First-principles data

Formula	System	Method	Remark	Result
As-terminated ErAs(001)/GaAs(001) heterointerface with In substituted for Ga	2D concentration of 1.56×10¹⁴ atoms per cm²	HSE	the Fermi level reaches a band edge; an idealized interface; the same calculation in r2SCAN failed its lab check on Si and Ge	electron barrier 1.34 eV; hole barrier 0.01 eV
β-Ga<sub>1.25</sub>Al<sub>0.75</sub>O<sub>3</sub>/β-Ga<sub>0.75</sub>Al<sub>1.25</sub>O<sub>3</sub>, pseudomorphic on β-Al<sub>0.25</sub>Ga<sub>1.75</sub>O<sub>3</sub>(001)	-	a dielectric-dependent hybrid + spin-orbit coupling	this method failed a lab check: barrier for holes	hole barrier from the first layer into the second 0.136 eV
NbRh on β-Ga2O3(001)	-	r2SCAN with HSE06 band edges	this method failed its lab check	electron barrier -0.07 eV; hole barrier 4.25 eV
monolayer antimonene on Tl(10-10)	-	r2SCAN+rVV10	-	unrelaxed work of separation 0.445 J/m²; spacing 2.772 Å; work function of the contact 3.669 eV; change of vacuum level on adding the sheet 0.359 eV